## low quartz (silica), S–F defect pair (S<sub>O</sub>–F<sub>i</sub>), ground-state configuration in each charge state
HSE06 hybrid DFT results
remark: not checked against measurements
change in formation energy at a hydrostatic volume change of -1.5% (charge +1, Fermi level at the valence band top): 73 meV
change in formation energy at a hydrostatic volume change of +1.5% (charge +1, Fermi level at the valence band top): -60 meV
change in formation energy at -2% biaxial strain in the (001) plane (charge +1, Fermi level at the valence band top): 177 meV
change in formation energy at +2% biaxial strain in the (001) plane (charge +1, Fermi level at the valence band top): -97 meV
change in formation energy at -1% strain under uniaxial stress along [100] in the most favourable orientation (charge +1, Fermi level at the valence band top): 20 meV
change in formation energy at +1% strain under uniaxial stress along [100] in the most favourable orientation (charge +1, Fermi level at the valence band top): -37 meV